Relaxed structures from a DFT study of these cases:
- an O vacancy with added 2 F near the interface of amorphous ZrO2 on amorphous SiO2
- an O vacancy near the interface of amorphous ZrO2 on amorphous SiO2

They can include metastable forms and reference structures, such as a clean host or a free molecule. Learned potentials proposed many of the starting structures, and made any amorphous part.

A periodic cell (F2O149Si35Zr40, charge +1, net moment 1 μB), relaxed in r2SCAN:
226
Lattice="11 0 0 0 11 0 0 0 24.5741" pbc="T T T"
O 7.014 3.633 0.116
Zr 8.028 7.334 0.104
Si 8.017 2.336 0.164
Zr 3.228 10.743 0.221
O 0.667 8.635 0.443
O 1.178 3.259 0.597
O 7.058 1.203 0.9
Zr 4.309 7.582 0.911
O 9.332 2.774 1.044
Zr 10.581 4.673 1.151
O 1.54 0.248 1.29
O 6.232 8.01 1.269
Zr 10.75 10.259 1.264
O 8.715 5.76 1.379
O 9.024 8.653 1.457
Zr 7.285 10.049 1.517
O 3.915 0.847 1.877
O 9.068 0.13 2.038
O 3.327 9.21 1.959
Zr 2.199 2.109 2.111
O 4.137 3.328 2.443
O 0.588 5.921 2.398
O 3.425 6.673 2.527
Zr 5.668 1.926 2.555
O 7.395 2.96 2.936
O 5.821 10.763 2.891
O 0.263 1.591 3.032
O 0.25 9.099 3.002
Zr 9.301 1.912 3.141
Zr 7.814 4.949 3.087
O 9.805 4.153 3.233
Zr 1.724 7.675 3.349
O 7.62 9.207 3.404
Zr 3.72 10.446 3.549
O 1.694 3.589 3.583
O 5.889 5.466 3.561
Zr 9.401 8.287 3.555
Zr 3.912 4.976 3.659
O 2.605 1.048 4
O 8.286 6.65 4.178
Zr 0.321 5.065 4.407
O 8.29 0.619 4.458
O 5.487 1.672 4.53
O 10.969 7.152 4.635
O 2.792 8.794 4.621
O 2.23 5.977 4.728
Zr 6.698 10.238 4.866
Zr 1.137 1.983 5.076
O 10.045 2.407 5.224
O 7.6 4.45 5.341
O 4.695 10.325 5.314
O 3.93 3.882 5.391
O 6.187 8.303 5.48
O 9.349 9.014 5.516
Zr 6.634 6.339 5.594
O 0.356 0.139 5.71
O 4.581 6.352 5.758
O 1.328 3.901 5.966
O 10.167 5.312 6.145
Zr 9.312 0.287 6.193
Zr 4.53 2.084 6.225
Zr 4.24 8.484 6.345
Zr 8.942 3.648 6.558
Zr 9.947 7.343 6.588
O 2.487 1.593 6.672
Zr 2.937 5.272 6.714
O 7.388 10.613 6.746
O 8.005 6.753 7.135
O 8.584 1.788 7.312
O 6.146 2.868 7.328
Zr 1.064 10.19 7.311
O 0.666 8.158 7.377
O 2.992 9.87 7.394
O 4.952 0.68 7.689
O 0.212 3.087 7.838
O 3.322 7.056 7.759
O 10.01 10.316 7.928
O 3.575 3.706 7.992
O 1.346 5.565 8.058
O 5.179 8.796 8.099
Zr 6.927 0.923 8.294
O 5.772 5.787 8.433
O 8.885 4.325 8.458
Zr 2.015 2.293 8.606
O 1.108 0.444 8.932
Zr 5.461 3.836 8.992
O 9.836 6.689 9.116
Zr 1.737 7.37 9.114
Zr 10.848 4.656 9.169
Zr 7.819 6.12 9.217
Zr 4.125 10.489 9.175
Zr 4.804 7.419 9.541
O 3.136 8.774 9.742
O 6.162 10.491 9.685
O 8.551 0.926 9.763
O 3.492 1.48 9.766
O 6.295 2.177 9.873
O 6.83 7.674 9.972
Zr 10.239 10.711 9.959
O 0.459 8.828 10.059
O 7.069 4.521 10.25
O 1.431 3.408 10.299
O 3.286 6.277 10.445
O 0.755 6.073 10.535
Zr 8.114 2.769 10.702
F 4.404 3.749 10.737
O 9.919 3.729 10.849
O 9.073 9.223 10.89
Zr 7.055 9.443 11.127
Zr 10.373 7.542 11.152
O 10.627 0.967 11.44
O 5.016 8.512 11.483
O 4.081 10.86 11.526
O 8.616 6.44 11.574
Zr 3.932 1.948 11.764
Zr 0.344 2.711 11.922
Zr 2.285 5.628 12.092
O 7.2 10.935 12.391
Si 4.175 9.534 12.45
O 2.127 1.549 12.633
O 7.894 2.444 12.596
F 3.169 3.84 12.671
O 0.872 7.15 12.661
O 5.413 1.801 13.031
O 0.684 4.458 13.099
Si 8.257 6.875 13.091
O 7.185 8.123 13.05
O 2.729 9.203 13.105
Si 6.946 1.285 13.238
O 9.655 7.627 13.538
O 3.37 6.425 13.555
O 5.183 9.721 13.736
O 0.28 2.366 14.12
O 7.756 5.777 14.124
Si 0.151 7.202 14.131
Si 1.574 1.391 14.187
Si 6.261 8.685 14.339
O 1.163 10.867 14.426
Si 1.972 9.477 14.525
Si 0.062 4.189 14.689
O 7.356 1.018 14.778
O 9.438 3.95 14.795
O 4.877 4.759 14.931
Si 4.305 6.28 14.85
O 5.527 7.369 14.875
O 0.842 8.402 14.92
O 0.115 5.874 14.973
O 2.748 1.843 15.169
O 7.302 9.422 15.328
Si 8.258 4.861 15.391
O 3.066 9.507 15.695
Si 7.769 10.908 15.864
O 7.066 3.952 15.995
O 0.68 3.831 16.167
Si 5.465 3.947 16.217
O 3.533 6.533 16.261
O 9.335 10.995 16.29
O 4.934 2.427 16.367
Si 3.433 1.907 16.642
O 8.731 5.882 16.565
O 0.436 1.345 17.12
Si 3.449 9.907 17.203
O 7.009 0.197 17.253
O 3.318 0.493 17.383
Si 0.966 2.878 17.428
O 4.999 9.609 17.443
Si 10.068 0.607 17.611
O 2.574 2.896 17.588
O 4.902 4.686 17.558
Si 4.25 6.167 17.674
O 5.528 7.108 17.927
Si 8.968 5.792 18.162
O 2.592 9.063 18.267
Si 6.228 10.23 18.259
O 9.203 1.738 18.401
O 8.869 4.26 18.618
O 10.333 6.532 18.61
O 10.312 10.46 18.734
O 0.273 3.311 18.831
O 3.189 6.481 18.848
O 7.096 8.964 18.776
O 7.829 6.493 19.023
Si 6.584 7.459 19.079
Si 9.713 3.046 19.214
Si 2.655 7.92 19.41
O 5.863 0.101 19.569
Si 10.678 7.226 20.033
O 1.19 7.733 19.975
Si 9.807 10.149 20.251
O 9.793 8.541 20.403
O 5.949 7.238 20.545
O 3.63 8.427 20.62
O 8.331 10.725 20.564
Si 6.878 0.385 20.795
O 9.484 2.888 20.817
O 7.035 1.974 20.989
O 10.479 6.13 21.227
O 10.806 10.885 21.314
Si 4.682 7.542 21.486
Si 8.185 2.788 21.78
O 3.892 6.215 21.96
O 6.191 10.777 22.123
O 7.619 4.247 22.183
O 1.02 7.473 22.737
Si 0.328 0.307 22.779
O 0.89 1.849 22.81
Si 10.654 6.543 22.79
O 5.314 8.359 22.756
O 2.489 4.085 22.988
O 5.087 4.147 23.011
Si 3.775 5.093 23.137
O 1.629 10.258 23.104
O 8.47 2.017 23.201
O 9.388 7.399 23.281
Si 6.076 9.695 23.284
Si 6.594 4.563 23.405
Si 1.883 2.77 23.723
Si 1.527 8.654 23.678
O 6.704 6.094 23.836
O 10.794 5.333 23.871
O 7.49 9.361 24.011
O 10.338 10.995 23.994
O 3.098 8.629 24.085
O 3.029 1.762 24.285
O 3.798 5.896 24.537
O 5.22 10.28 24.547

A periodic cell (F2O149Si35Zr40, charge +2), relaxed in r2SCAN:
226
Lattice="11 0 0 0 11 0 0 0 24.5741" pbc="T T T"
O 3.776 5.842 0.032
Zr 7.968 7.361 0.049
Si 7.978 2.342 0.141
O 6.989 3.655 0.116
Zr 3.193 10.706 0.246
O 0.614 8.61 0.445
O 1.111 3.272 0.634
O 7.007 1.212 0.88
O 9.293 2.772 1.022
Zr 4.253 7.539 0.977
Zr 10.52 4.699 1.125
O 8.651 5.784 1.3
O 6.172 8.031 1.28
Zr 10.702 10.226 1.277
O 1.497 0.194 1.355
O 8.965 8.65 1.465
Zr 7.255 10.062 1.509
O 3.858 0.826 1.906
O 9.027 0.15 2.032
O 3.342 9.209 1.954
Zr 2.136 2.076 2.113
Zr 5.617 1.905 2.523
O 4.061 3.288 2.469
O 0.532 5.868 2.467
O 3.308 6.655 2.605
O 7.328 2.949 2.901
O 5.77 10.763 2.87
Zr 7.689 4.946 2.957
O 0.194 9.028 3.038
O 0.223 1.582 3.057
Zr 9.275 1.946 3.122
O 9.687 4.2 3.123
O 7.629 9.304 3.445
O 5.774 5.454 3.487
Zr 1.608 7.58 3.469
Zr 9.329 8.249 3.553
Zr 3.642 10.417 3.554
O 1.658 3.559 3.703
Zr 3.812 4.928 3.671
O 2.565 1.037 4.016
O 8.151 6.652 4.048
Zr 0.166 4.923 4.443
O 8.348 0.688 4.524
O 5.561 1.632 4.544
O 10.865 7.063 4.678
O 2.743 8.769 4.663
Zr 6.623 10.348 4.835
O 2.119 5.868 4.856
Zr 1.12 1.974 5.101
O 10.128 2.788 5.107
O 7.507 4.483 5.258
O 4.621 10.382 5.333
O 3.934 3.869 5.429
O 6.13 8.37 5.424
Zr 6.607 6.386 5.504
O 9.315 8.932 5.564
O 0.295 0.17 5.743
O 4.558 6.383 5.746
Zr 9.267 0.022 6.233
Zr 4.57 2.066 6.205
O 10.086 5.28 6.218
O 1.251 3.81 6.29
Zr 4.236 8.516 6.35
Zr 8.781 3.614 6.501
O 2.529 1.558 6.662
Zr 2.976 5.302 6.747
Zr 9.963 7.293 6.67
O 7.309 10.584 6.756
O 7.953 6.727 7.099
O 8.721 1.699 7.23
O 6.305 2.881 7.309
Zr 1.097 10.212 7.323
O 0.49 3.26 7.426
O 0.726 8.181 7.374
O 3.02 9.909 7.455
O 4.991 0.76 7.742
O 3.365 7.071 7.793
O 3.651 3.686 8.003
O 10.027 10.2 7.979
O 1.368 5.615 8.061
O 5.208 8.805 8.115
Zr 7.012 0.959 8.294
O 8.948 4.236 8.446
O 5.767 5.777 8.462
Zr 2.178 2.234 8.624
O 1.04 0.52 8.904
Zr 5.527 3.816 8.984
O 9.851 6.688 9.01
Zr 10.876 4.703 9.118
Zr 1.766 7.413 9.133
Zr 7.828 6.122 9.178
Zr 4.241 10.459 9.202
Zr 4.83 7.403 9.549
O 8.637 0.99 9.734
O 6.274 10.494 9.671
O 3.534 1.441 9.813
O 3.175 8.791 9.769
O 6.356 2.173 9.887
O 6.869 7.666 9.959
Zr 10.266 10.728 9.993
O 1.356 3.366 10.121
O 0.492 8.842 10.085
O 7.113 4.53 10.238
O 0.736 6.084 10.524
O 3.286 6.292 10.46
Zr 8.174 2.801 10.718
F 4.447 3.713 10.717
O 9.966 3.776 10.843
O 9.106 9.232 10.912
Zr 10.403 7.558 11.187
Zr 7.088 9.428 11.154
O 10.651 0.992 11.476
O 8.656 6.445 11.543
O 5.056 8.511 11.473
O 4.184 10.864 11.553
Zr 4.019 1.944 11.816
Zr 0.389 2.738 11.897
Zr 2.317 5.689 12.133
O 7.25 10.941 12.386
Si 4.226 9.524 12.467
O 2.183 1.573 12.615
O 7.958 2.446 12.607
F 3.178 3.868 12.612
O 0.906 7.19 12.67
O 5.487 1.81 13.08
O 0.718 4.483 13.077
Si 8.28 6.845 13.071
O 7.21 8.093 13.05
O 2.766 9.214 13.091
Si 7.025 1.282 13.261
O 9.679 7.603 13.52
O 3.438 6.452 13.562
O 5.236 9.685 13.75
O 0.33 2.392 14.09
O 7.776 5.73 14.077
Si 0.175 7.218 14.145
Si 1.617 1.409 14.173
Si 6.316 8.657 14.366
O 1.196 10.885 14.389
Si 1.998 9.494 14.512
Si 0.103 4.195 14.685
O 7.435 0.99 14.792
O 9.481 3.956 14.786
O 4.898 4.742 14.93
Si 4.352 6.272 14.874
O 5.588 7.344 14.92
O 0.853 8.434 14.914
O 0.169 5.882 14.969
O 2.791 1.849 15.159
O 7.38 9.396 15.322
Si 8.279 4.846 15.372
O 3.096 9.514 15.671
Si 7.852 10.876 15.877
O 7.093 3.931 15.975
O 0.723 3.833 16.157
Si 5.495 3.935 16.221
O 3.541 6.514 16.257
O 9.42 10.976 16.285
O 4.966 2.414 16.38
O 8.728 5.898 16.525
Si 3.459 1.9 16.648
O 0.483 1.357 17.12
Si 3.487 9.9 17.183
O 7.114 0.145 17.277
O 3.317 0.483 17.378
Si 1.001 2.891 17.431
O 5.052 9.645 17.372
Si 10.121 0.612 17.616
O 2.61 2.905 17.585
O 4.944 4.696 17.554
Si 4.222 6.144 17.689
O 5.436 7.148 17.996
Si 8.947 5.805 18.13
O 2.652 9.02 18.231
Si 6.255 10.219 18.259
O 9.242 1.747 18.386
O 8.897 4.266 18.566
O 10.288 6.582 18.583
O 0.299 3.329 18.828
O 3.117 6.416 18.835
O 7.056 8.94 18.847
O 10.358 10.478 18.752
O 7.767 6.451 18.977
Si 6.54 7.433 19.121
Si 9.733 3.064 19.197
Si 2.644 7.885 19.385
O 5.863 0.126 19.535
O 1.165 7.768 19.938
Si 10.654 7.256 20.009
Si 9.808 10.17 20.254
O 9.767 8.562 20.402
O 8.336 10.771 20.531
O 5.942 7.159 20.596
O 3.628 8.377 20.592
Si 6.876 0.418 20.761
O 9.473 2.925 20.799
O 7.022 2.009 20.952
O 10.458 6.148 21.195
O 10.797 10.878 21.345
Si 4.663 7.522 21.504
Si 8.168 2.815 21.755
O 3.851 6.229 22.032
O 6.199 10.808 22.094
O 7.596 4.267 22.179
O 0.984 7.492 22.716
O 5.282 8.403 22.735
Si 0.31 0.301 22.808
O 0.861 1.845 22.843
Si 10.621 6.556 22.759
O 2.456 4.076 23.03
O 5.055 4.135 23.014
O 1.617 10.254 23.149
O 8.432 2.031 23.179
Si 3.745 5.08 23.179
O 9.347 7.404 23.252
Si 6.037 9.739 23.257
Si 6.56 4.572 23.392
Si 1.498 8.635 23.695
Si 1.831 2.776 23.767
O 10.77 5.353 23.846
O 6.641 6.109 23.817
O 7.44 9.391 24.013
O 10.316 10.988 24.022
O 3.065 8.582 24.122
O 2.948 1.77 24.39
O 5.171 10.35 24.499

A periodic cell (F2O149Si35Zr40), relaxed in HSE06:
226
Lattice="11 0 0 0 11 0 0 0 24.5741" pbc="T T T"
O 6.998 3.627 0.131
Zr 8.027 7.354 0.104
Si 7.979 2.315 0.201
Zr 3.23 10.716 0.304
O 0.665 8.634 0.457
O 1.153 3.253 0.57
Zr 4.31 7.574 0.927
O 7.035 1.183 0.95
O 9.297 2.758 1.063
Zr 10.587 4.66 1.14
O 1.518 0.228 1.341
O 8.706 5.735 1.314
O 6.221 8.024 1.272
Zr 10.741 10.245 1.281
O 8.985 8.662 1.473
Zr 7.277 10.046 1.565
O 3.937 0.815 1.919
O 3.365 9.233 1.98
O 9.076 0.127 2.062
Zr 2.221 2.11 2.09
O 0.546 5.947 2.341
O 4.177 3.282 2.428
O 3.388 6.67 2.48
Zr 5.66 1.897 2.692
O 7.385 2.928 2.965
Zr 7.787 4.927 2.977
O 0.212 9.087 3
O 5.833 10.771 2.99
O 0.249 1.687 3.05
Zr 9.29 1.907 3.156
O 9.775 4.151 3.191
Zr 1.707 7.684 3.328
O 1.762 3.658 3.385
O 7.608 9.223 3.433
O 5.853 5.438 3.458
Zr 3.845 4.939 3.583
Zr 9.378 8.292 3.594
Zr 3.726 10.453 3.611
O 2.593 1.061 4
O 8.219 6.619 4.039
Zr 0.326 5.065 4.336
O 8.295 0.613 4.498
O 2.208 6.013 4.631
O 10.971 7.158 4.614
O 2.804 8.777 4.587
O 5.418 1.679 4.668
Zr 1.13 2.091 5.019
Zr 6.729 10.199 4.963
O 9.967 2.434 5.275
O 3.862 3.89 5.322
O 7.447 4.417 5.294
Zr 6.592 6.301 5.449
O 4.706 10.231 5.36
O 6.211 8.272 5.537
O 9.252 8.917 5.541
O 0.298 0.253 5.612
O 4.548 6.338 5.673
O 1.24 3.939 5.832
O 10.028 5.294 5.908
Zr 9.292 0.486 6.259
Zr 4.248 8.364 6.316
Zr 4.47 2.221 6.354
Zr 8.845 3.752 6.487
Zr 9.989 7.288 6.541
Zr 2.775 5.237 6.593
O 2.366 1.55 6.71
O 7.436 10.672 6.821
O 7.988 6.652 7.015
O 0.429 8.554 7.249
O 8.41 1.937 7.313
Zr 1.251 10.632 7.251
O 2.823 9.467 7.443
O 5.906 2.902 7.56
O 0.987 5.894 7.682
O 3.294 6.902 7.738
O 4.732 0.674 7.803
O 3.446 3.789 7.911
O 10.39 10.951 8.022
O 5.083 8.736 8.122
O 0.405 3.039 8.294
Zr 6.771 1.01 8.355
O 9.048 4.434 8.367
O 5.737 5.726 8.464
Zr 1.615 7.697 8.666
Zr 2.195 2.406 8.809
O 2.074 0.39 9.041
Zr 7.763 6.088 9.031
O 9.783 6.798 9.116
Zr 10.949 4.737 9.175
Zr 4.032 10.286 9.15
Zr 5.252 3.908 9.458
Zr 4.773 7.247 9.583
O 6.116 10.478 9.647
O 8.495 0.928 9.749
O 3.103 8.498 9.828
O 6.345 2.202 9.941
O 0.425 9.037 9.944
O 6.82 7.589 9.976
Zr 10.162 10.753 10.019
O 3.793 2.432 10.084
O 7.178 4.524 10.147
O 1.026 6.346 10.257
O 1.509 3.765 10.529
O 3.827 5.671 10.49
Zr 8.161 2.783 10.671
O 9.943 3.812 10.847
O 9.051 9.231 10.832
Zr 10.412 7.593 10.948
Zr 7.021 9.405 11.05
O 10.832 1.069 11.246
O 5.005 8.606 11.414
O 4.037 10.972 11.416
F 5.322 3.72 11.597
O 8.816 6.542 11.728
Zr 0.364 2.834 11.944
Zr 2.289 5.593 11.906
Zr 4.098 2.079 12.04
O 7.277 10.871 12.331
Si 4.181 9.653 12.369
O 7.992 2.363 12.545
O 0.707 7.081 12.561
O 2.161 1.644 12.665
F 3.212 3.896 12.65
O 7.197 8.164 13.017
O 2.761 9.287 13.048
O 0.779 4.482 13.144
Si 7.099 1.191 13.236
Si 8.349 6.993 13.192
O 5.541 1.627 13.265
O 3.292 6.418 13.431
O 5.196 9.792 13.654
O 9.62 7.758 13.86
O 0.234 2.378 14.09
Si 0.147 7.22 14.103
Si 1.536 1.417 14.164
O 7.742 5.874 14.162
Si 6.229 8.711 14.261
O 1.143 10.88 14.372
Si 2.01 9.524 14.473
O 7.646 0.925 14.732
O 9.437 4.019 14.717
Si 0.067 4.248 14.69
Si 4.239 6.296 14.717
O 5.43 7.411 14.731
O 4.841 4.786 14.842
O 0.984 8.363 14.838
O 0.159 5.903 14.98
O 2.681 1.855 15.193
O 7.242 9.382 15.329
Si 8.247 4.889 15.354
O 3.079 9.621 15.668
O 7.034 3.97 15.911
Si 7.827 10.819 15.868
Si 5.434 3.986 16.128
O 0.613 3.819 16.174
O 3.504 6.559 16.151
O 4.885 2.477 16.32
O 9.362 10.838 16.401
Si 3.398 1.95 16.642
O 8.744 5.807 16.595
O 0.417 1.337 17.135
O 6.988 0.19 17.192
Si 3.423 9.966 17.196
O 3.319 0.549 17.411
Si 0.925 2.878 17.429
O 4.877 4.735 17.463
O 4.956 9.641 17.486
O 2.532 2.929 17.588
Si 4.23 6.215 17.559
Si 10.085 0.565 17.66
O 5.518 7.139 17.828
Si 8.93 5.743 18.189
O 2.543 9.109 18.233
Si 6.226 10.249 18.236
O 9.196 1.701 18.42
O 10.287 6.486 18.649
O 8.814 4.226 18.695
O 3.179 6.532 18.742
O 7.081 8.969 18.738
O 0.234 3.303 18.834
O 10.384 10.467 18.809
O 7.773 6.48 18.988
Si 6.545 7.468 19.01
Si 9.688 3.011 19.242
Si 2.629 7.94 19.351
O 5.911 0.127 19.549
O 1.175 7.707 19.922
Si 10.668 7.204 20.043
Si 9.834 10.132 20.297
O 9.797 8.524 20.421
O 5.889 7.248 20.464
O 3.585 8.42 20.583
O 8.356 10.713 20.578
Si 6.904 0.378 20.794
O 9.494 2.838 20.849
O 7.051 1.964 21.006
O 10.492 6.13 21.252
Si 4.652 7.547 21.443
O 10.828 10.846 21.367
Si 8.195 2.762 21.817
O 3.886 6.213 21.936
O 6.203 10.761 22.104
O 7.658 4.23 22.211
O 1.02 7.496 22.743
O 5.302 8.368 22.699
Si 0.368 0.296 22.812
O 0.947 1.827 22.798
Si 10.662 6.553 22.81
O 2.538 4.06 22.999
O 5.123 4.163 22.973
Si 3.806 5.094 23.12
O 1.661 10.252 23.144
O 8.435 1.987 23.239
O 9.397 7.406 23.3
Si 6.06 9.689 23.271
Si 6.619 4.564 23.414
Si 1.903 2.761 23.738
Si 1.536 8.652 23.705
O 6.732 6.095 23.833
O 10.814 5.341 23.873
O 10.371 0.007 24.019
O 7.46 9.357 24.023
O 3.097 8.606 24.131
O 3.011 1.76 24.38
O 3.85 5.899 24.514
O 5.187 10.284 24.507

A periodic cell (F2O149Si35Zr40), relaxed in HSE06:
226
Lattice="11 0 0 0 11 0 0 0 24.5741" pbc="T T T"
O 7.034 3.61 0.12
Si 8.053 2.33 0.187
Zr 8.047 7.33 0.152
Zr 3.242 10.714 0.28
O 0.727 8.617 0.463
O 1.176 3.255 0.588
O 7.105 1.182 0.906
Zr 4.342 7.583 0.925
O 9.354 2.776 1.071
Zr 10.609 4.675 1.182
O 1.532 0.231 1.346
O 6.258 8.027 1.279
Zr 10.775 10.214 1.268
O 8.731 5.736 1.381
O 9.049 8.655 1.48
Zr 7.357 10.058 1.548
O 3.948 0.824 1.9
O 3.404 9.237 1.939
O 9.14 0.151 2.058
Zr 2.24 2.117 2.111
O 4.207 3.291 2.383
O 0.592 5.939 2.39
O 3.435 6.679 2.495
Zr 5.708 1.901 2.575
O 7.432 2.929 2.944
O 5.893 10.774 2.894
O 0.259 9.073 3.013
O 0.302 1.699 3.111
Zr 7.813 4.927 3.078
Zr 9.345 1.923 3.174
O 9.833 4.149 3.254
O 1.827 3.672 3.424
Zr 1.74 7.654 3.351
O 7.71 9.254 3.433
O 5.885 5.441 3.49
Zr 3.876 4.923 3.567
Zr 9.451 8.282 3.636
Zr 3.734 10.463 3.57
O 2.631 1.079 4.011
O 8.293 6.643 4.118
Zr 0.375 5.068 4.417
O 8.355 0.64 4.511
O 5.489 1.67 4.547
O 2.804 8.812 4.564
O 2.284 6.019 4.679
O 0.012 7.129 4.665
Zr 6.749 10.247 4.872
Zr 1.191 2.088 5.085
O 10.015 2.42 5.335
O 3.969 3.936 5.33
O 7.558 4.447 5.294
O 4.755 10.262 5.256
O 6.247 8.309 5.436
Zr 6.661 6.364 5.535
O 9.396 8.931 5.6
O 0.368 0.246 5.755
O 4.663 6.344 5.822
O 1.324 3.957 5.878
O 10.111 5.291 6.089
Zr 4.562 2.205 6.23
Zr 9.336 0.445 6.28
Zr 4.284 8.436 6.305
Zr 8.861 3.689 6.549
O 2.534 1.71 6.666
Zr 2.903 5.256 6.66
Zr 9.937 7.271 6.657
O 7.46 10.635 6.746
O 7.961 6.689 7.137
O 3.015 9.829 7.243
Zr 1.114 10.185 7.253
O 6.135 2.893 7.372
O 0.635 8.193 7.409
O 8.559 1.837 7.493
O 4.88 0.693 7.615
O 3.269 7.047 7.693
O 3.618 3.765 7.981
O 1.308 5.558 8.019
O 5.178 8.75 8.024
O 10.155 10.49 7.998
Zr 6.798 0.83 8.289
O 0.238 2.897 8.255
O 8.974 4.424 8.386
Zr 2.097 2.357 8.612
O 5.758 5.779 8.7
O 1.594 0.314 8.914
Zr 5.522 3.801 9.117
O 9.813 6.759 9.11
Zr 1.753 7.354 9.074
Zr 3.873 10.583 9.082
Zr 10.87 4.632 9.17
Zr 7.818 6.097 9.294
Zr 4.84 7.521 9.559
O 3.123 8.793 9.671
O 5.862 10.521 9.658
O 8.276 0.321 9.817
O 3.655 1.671 9.807
O 6.469 2.132 9.852
O 6.889 7.781 9.945
Zr 10.239 10.593 9.977
O 0.475 8.826 10.092
O 7.26 4.375 10.19
O 3.285 6.329 10.423
O 1.578 3.515 10.479
O 0.768 6.081 10.488
Zr 8.321 2.526 10.628
F 4.611 3.792 10.939
O 9.916 3.834 10.864
Zr 7.115 9.624 10.936
O 9.154 9.196 10.995
O 10.32 1.274 11.066
Zr 10.374 7.502 11.133
O 8.584 6.438 11.54
O 5.015 8.591 11.462
O 3.917 10.908 11.554
Zr 3.874 1.967 11.814
Zr 0.346 2.797 11.901
Zr 2.285 5.585 11.991
Si 4.149 9.574 12.429
O 7.12 10.892 12.413
O 7.902 2.361 12.485
O 1.992 1.514 12.584
O 0.878 7.092 12.63
F 3.11 3.796 12.725
O 5.396 1.812 13.028
Si 8.233 6.922 13.043
O 7.192 8.178 12.974
O 0.629 4.462 13.099
O 2.725 9.18 13.126
Si 6.916 1.277 13.201
O 3.359 6.387 13.462
O 9.668 7.62 13.464
O 5.133 9.769 13.731
Si 1.477 1.367 14.148
O 0.193 2.348 14.076
O 7.755 5.854 14.125
Si 0.146 7.178 14.084
Si 6.248 8.724 14.234
O 1.096 10.835 14.393
Si 1.945 9.465 14.519
O 7.372 1.045 14.739
Si 10.994 4.202 14.662
Si 4.3 6.305 14.748
O 5.509 7.396 14.748
O 9.374 3.966 14.765
O 4.873 4.789 14.863
O 0.827 8.372 14.889
O 0.06 5.875 14.962
O 2.669 1.814 15.116
O 7.266 9.439 15.27
Si 8.223 4.904 15.373
O 2.988 9.534 15.734
Si 7.71 10.915 15.829
O 7.024 3.998 15.969
O 0.611 3.817 16.127
Si 5.422 3.977 16.154
O 3.55 6.581 16.17
O 4.868 2.464 16.277
O 9.256 10.982 16.329
Si 3.38 1.929 16.573
O 8.723 5.868 16.582
O 0.377 1.347 17.091
O 6.876 0.195 17.176
Si 3.371 9.944 17.236
O 3.311 0.537 17.358
Si 0.91 2.877 17.386
O 2.517 2.908 17.522
O 4.834 4.702 17.489
Si 10.025 0.608 17.615
Si 4.268 6.217 17.578
O 4.893 9.587 17.565
O 5.606 7.077 17.806
Si 8.958 5.784 18.175
O 2.483 9.15 18.316
Si 6.178 10.244 18.253
O 9.166 1.739 18.409
O 10.337 6.485 18.638
O 8.821 4.26 18.651
O 7.072 8.986 18.735
O 10.331 10.484 18.74
O 0.233 3.314 18.793
O 3.237 6.583 18.758
O 7.849 6.539 19.028
Si 6.579 7.471 19.015
Si 9.686 3.046 19.216
Si 2.643 7.956 19.401
O 5.907 0.136 19.567
O 1.211 7.643 19.981
Si 10.685 7.194 20.052
Si 9.848 10.147 20.257
O 5.889 7.239 20.449
O 9.839 8.54 20.385
O 3.604 8.437 20.628
O 8.372 10.716 20.558
Si 6.924 0.38 20.796
O 9.505 2.886 20.821
O 7.08 1.964 21.015
O 10.463 6.134 21.267
O 10.85 10.864 21.326
Si 4.678 7.544 21.459
Si 8.223 2.785 21.807
O 3.91 6.209 21.949
O 6.247 10.752 22.108
O 7.655 4.241 22.201
O 1.019 7.482 22.745
O 5.36 8.35 22.705
Si 0.376 0.284 22.793
O 0.943 1.822 22.81
Si 10.654 6.552 22.828
O 2.541 4.061 23.008
O 5.13 4.159 22.999
Si 3.813 5.092 23.137
O 1.673 10.239 23.123
O 8.519 2.023 23.224
O 9.395 7.411 23.32
Si 6.096 9.685 23.277
Si 6.631 4.559 23.422
Si 1.907 2.758 23.746
Si 1.567 8.636 23.69
O 10.81 5.348 23.903
O 6.751 6.083 23.862
O 7.491 9.357 24.041
O 10.384 10.961 23.997
O 3.133 8.599 24.094
O 3.023 1.751 24.36
O 3.853 5.902 24.526
O 5.196 10.296 24.48
